Task: estimate the AM05 result for BaCaPBr (R3m).
Answer: enthalpy of formation -1.70 eV per atom

Q: What does HSE06 give for LiScNiGe (F-43m)?
A: The theoretical VBM–CBM gap is 0.90 eV.

Task: estimate the PBEsol result for LaCu₂InO₄ (P-3m1, no. 164).
Answer: minimum optical phonon frequency ω_min at the Γ point (imaginary modes negative) 29.53 1/cm

Task: estimate the SevenNet-l3i5 (machine-learned potential) result for Lu₄O₄H₃F (Pm, no. 6).
Answer: average volume per atom 12.0 Å3/atom

Task: estimate the PBEsol result for MnCo3B2 (Fmm2).
Answer: average DOS within approximately ±0.4 eV of the Fermi level 0.874 states/eV per atom, spin polarisation in the vicinity of the Fermi level -21.37 %, arithmetic mean of the Voigt and Reuss shear moduli 130.3 GPa, isotropic Young's modulus in the Voigt–Reuss–Hill (VRH) scheme 335.8 GPa, highest zone-center phonon frequency of the computed cell 583.9 1/cm and maximum site-projected spin moment 2.134 Bohr magnetons

Task: estimate the r2SCAN+D3(BJ)+SOC result for Nb₆VAl (Pm-3, no. 200).
Answer: average DOS within approximately ±0.2 eV of the Fermi level 0.979 states/eV per atom

Task: estimate the r2SCAN result for W₂Ti₂Si₃Ge (Pm, no. 6).
Answer: average DOS within approximately ±0.2 eV of the Fermi level 0.450 states/eV per atom

Task: estimate the rigid-ion Morse (force field) result for Ba2SrO3 (Immm).
Answer: minimum optical phonon frequency ω_min at the Γ point (imaginary modes negative) 86.93 1/cm